Calculated properties

Q: What does r²SCAN give for Zr2AgAl2 (space group P4/mbm)?
A: The DOS near EF (about ±0.2 eV) is 0.401 states/eV per atom.

Q: What does MS-B86bl give for InGa2AlSb4 (space group I-4, #82)?
A: The formation energy from the elements is -0.14 eV/atom.

Task: estimate the GGA-PBEsol result for TaNbWSi6 (space group P2, #3).
Answer: θD^el 592.7 K

Q: What does LDA give for MgZnO2 (space group P-6m2)?
A: The computed band gap is 1.29 eV.
As measured, Mg0.5Zn0.5O (alloy) has a band gap of 4.5 eV (film).